DFT results

Compound & Symmetry & Case & Functional & Remark & Result \\
\hline
neutral S atom interacting with a neutral In atom in vacuum & - & most stable electronic state found, plus sign indicates excess positive charge on the In side & scalar-relativistic r2SCAN & - & dipole moment (0.25 Å apart) -0.69 D; dipole moment (0.3 Å apart) -1.62 D; dipole moment (0.35 Å apart) -2.11 D; dipole moment (0.4 Å apart) -2.48 D; dipole moment (0.5 Å apart) -2.13 D; dipole moment (0.6 Å apart) -1.14 D \\
ZnInGaO₄ & R3m & Sb on the Zn site (Sb_Zn), ordered cell, defect charge +1 & hybrid DFT (HSE06) & its small supercell probably lowers the symmetry & distance from Sb to O (the 4th nearest O) 2.15 Å; stretching force constant between Sb and O (the 4th nearest O) 5.1 eV/Å²; distance from Sb to O (the 5th nearest O) 2.38 Å; stretching force constant between Sb and O (the 5th nearest O) -1.2 eV/Å² \\
gaseous SeMeBr & - & name: bromo(methyl)selenium & binary-encounter-Bethe (BEB) theory on Hartree-Fock orbitals with an ωB97M-V threshold & not checked against measurements & electron-impact ionization rate coefficient (Maxwellian electrons, kT = 2 eV) 5.2e-16 m³/s; electron-impact ionization rate coefficient (Maxwellian electrons, kT = 3 eV) 3.5e-15 m³/s; electron-impact ionization rate coefficient (Maxwellian electrons, kT = 5 eV) 2e-14 m³/s; electron-impact ionization rate coefficient (Maxwellian electrons, kT = 10 eV) 9.1e-14 m³/s \\
conversion of surface-bound cyclo[C(CC)CHCHCHCHCH] to cyclo[C(CC)CCHCHCHCH] by O adatoms, with OH* as co-product, on Mo(111) & - & - & RPBE//rev-vdW-DF2 & not checked against measurements & reaction energy (each species adsorbed separately) 0.13 eV \\
gas-phase ion-pair formation e⁻ + SiCpMe2 → SiCpMe⁺ + CH3⁻ + e⁻ & - & - & PBE0-D3(BJ)//ωB97X-D3(BJ) & not checked against measurements & thermochemical threshold energy at 0 K 9.22 eV \\
argutite (GeO₂) & - & Co on the Ge site (Co_Ge), most stable configuration of each charge state & hybrid DFT (HSE06) & the supercell may bias an open shell's anisotropy; not checked against measurements & lowest principal value of the elastic dipole (positive if it expands the crystal) (charge 0) -4.4 eV; middle principal value of the elastic dipole (positive if it expands the crystal) (charge 0) -2.8 eV; highest principal value of the elastic dipole (positive if it expands the crystal) (charge 0) -2.0 eV \\
4H-SiC & P63mc & Ag on Si's site, 4H polytype, hexagonal (h) Si site, neutral, 3 unpaired electrons, 1e20 defects/cm³ & r2SCAN + T-matrix and Boltzmann transport & this method missed its lab check; leaves out scattering by the defect's spin or reorientation & mean phonon-defect scattering rate from the force-constant change alone (2 THz) 0.21 ns⁻¹; mean phonon-defect scattering rate from the force-constant change alone (3 THz) 1.2 ns⁻¹; mean phonon-defect scattering rate from the force-constant change alone (4 THz) 4.7 ns⁻¹; mean phonon-defect scattering rate from the force-constant change alone (6 THz) 90 ns⁻¹; mean phonon-defect scattering rate from the force-constant change alone (8 THz) 130 ns⁻¹; mean phonon-defect scattering rate from the force-constant change alone (12 THz) 88 ns⁻¹ \\
α-quartz SiO₂ & - & F in an interstitial position (Fᵢ), charge 0, spin 1/2, about C1 symmetry, nucleus: Si with 4 O at 1.59 to 1.62 Å, 3.63 Å from the atom with the most spin & PBEsol on HSE06 geometries & - & net spin on the atom (in its Voronoi cell) 0.008 electrons \\